Calculated properties

r2SCAN+rVV10 gives a-La$_{0.83}$Hf$_{0.17}$O$_{1.585}$ (remark: a learned potential made the glass; this method failed its lab check; its conductivities tend to be low) a Allen-Feldman thermal conductivity at 300 K of 0.763 W/(m K) and a thermal diffusivity at 300 K of 0.350 mm²/s.
r2SCAN+rVV10 gives a-Hf$_{0.6}$Y$_{0.34}$Si$_{0.06}$O$_{1.83}$ (remark: a learned potential made the glass; this method failed its lab check; its conductivities tend to be low) a Allen-Feldman thermal conductivity at 300 K of 0.833 W/(m K) and a thermal diffusivity at 300 K of 0.336 mm²/s.
r2SCAN+rVV10 predicts that a-Si-H-N (23 at.% H and 5 at.% N, balance Si, mass density 2.195 g cm⁻³) (remark: a learned potential made the glass; this method failed its lab check; its conductivities tend to be low) has a Allen-Feldman thermal conductivity at 300 K of 0.591 W/(m K) and a thermal diffusivity at 300 K of 0.336 mm²/s.
r2SCAN+rVV10 gives a-Zr$_{0.83}$Si$_{0.17}$O$_2$ (remark: a learned potential made the glass; this method failed its lab check; its conductivities tend to be low) a Allen-Feldman thermal conductivity at 300 K of 0.976 W/(m K) and a thermal diffusivity at 300 K of 0.402 mm²/s.
r2SCAN+rVV10 predicts that a-Si–N (81 at.% Si and 19 at.% N, mass density 2.513 g cm⁻³) (remark: a learned potential made the glass; this method failed its lab check; its conductivities tend to be low) has a Allen-Feldman thermal conductivity at 300 K of 0.797 W/(m K) and a thermal diffusivity at 300 K of 0.439 mm²/s.
r2SCAN+rVV10 gives a-Si$_{0.58}$Ca$_{0.16}$Ti$_{0.15}$B$_{0.11}$O$_{1.785}$ (remark: a learned potential made the glass; the cells have voids; this method failed its lab check; its conductivities tend to be low) a Allen-Feldman thermal conductivity at 300 K of 0.805 W/(m K) and a thermal diffusivity at 300 K of 0.439 mm²/s.
r2SCAN+rVV10 gives a-Si-H (24 at.% H, balance Si, mass density 2.240 g cm⁻³) (remark: a learned potential made the glass; this method failed its lab check; its conductivities tend to be low) a Allen-Feldman thermal conductivity at 300 K of 0.586 W/(m K) and a thermal diffusivity at 300 K of 0.327 mm²/s.
r2SCAN+rVV10 predicts that a-Si–N (63 at.% Si and 37 at.% N, mass density 2.482 g cm⁻³) (remark: a learned potential made the glass; this method failed its lab check; its conductivities tend to be low) has a Allen-Feldman thermal conductivity at 300 K of 0.892 W/(m K) and a thermal diffusivity at 300 K of 0.502 mm²/s.